Calculations on monoclinic CdZnW₂O₈ (space group P2, No. 3) ((001) biaxial strain, ε = -2%) with PBE0@PBE yield a calculated lowest direct bandgap of 5.401 eV.